According to r2SCAN, an O vacancy with added 2 F near the interface of SiO2 on Si0.75Ge0.25(001) strained to Si (0.4 Å into the amorphous SiO2 from interface 1) (remark: one site in one model; not checked against measurements) has a binding energy (positive if bound) relative to 2 separate atoms of interstitial F 5.3 Å into the amorphous SiO2 (Fermi level at the VBM of Si0.75Ge0.25) of 3.89 eV, a binding energy (positive if bound) relative to 2 separate atoms of interstitial F 5.3 Å into the amorphous SiO2 (Fermi level at mid-gap of Si0.75Ge0.25) of 3.32 eV and a binding energy (positive if bound) relative to 2 separate atoms of interstitial F 5.3 Å into the amorphous SiO2 (Fermi level at the CBM of Si0.75Ge0.25) of 2.75 eV.